[DFT-HSE06] Sc8As3Te3Se (R-3m, #166), neutral interstitial Te (Te_i), 30-site supercell, all Δμ = 0 relative to the elemental phases (remark: doubtful: it includes the strain energy of another functional's geometry): defect formation energy = -3.6 eV
[DFT-HSE06] SnGaInZnN4 (Pm, #6) (remark: doubtful: it includes the strain energy of another functional's geometry): energy of mixing from ZnGa2SnN4 and ZnIn2SnN4 in the Pmm2 structure = 6.635 meV/atom
[Stillinger-Weber (force field)] Zn3Hg2Se2S2Te (Pm, #6): volume = 25 Å³ per atom
[rVV10] CdAt2 (R-3m), sheet, 2 layers: electron affinity = 4.5 eV
[DFT (LDA)] Bi2In3Sr2 (C2/m, #12), (110) slab, 9.5 Å slab: calculated band gap = 0.0 eV
[DFT-r2SCAN] InAlSb2 (R3m), neutral In vacancy (site 2 of 2), 32-atom cell, from the pure elements (remark: doubtful): defect formation energy = 2.5 eV
[MACE-MPA-0 (machine-learned potential)] MgBe3Ge4P8 (C2): volume = 19 Å³ per atom
[AM05] Sn4Mg2Sr (P-1, #2), Ge-on-Sn substitution (GeSn) (site 4 of 4), 1-in-16 replacement: density of states within about 0.4 eV of the Fermi level = 0.400 states/eV per atom
[SevenNet-0 (machine-learned potential)] CuNi3Co6 (Amm2, #38), neutral Co vacancy defect (VCo) (next to 7 Co, 1 Cu and 4 Ni), 30-site supercell, all Δμ = 0 relative to the elemental phases: defect formation energy = 1.2 eV
[r2SCAN+rVV10] VPt6Pd (P4/mmm), neutral Pt vacancy (next to 2 Pd, 8 Pt and 2 V), 32-atom cell: density of states within about 0.4 eV of the Fermi level = 0.940 states/eV per atom
[DFT-HSE06] PbZn3S4 (Pm-3m, #221): density of states within about 0.4 eV of the Fermi level = 0.118 states/eV per atom
[WC] silicon telluride, 2D sheet (remark: doubtful): work function = 4.7 eV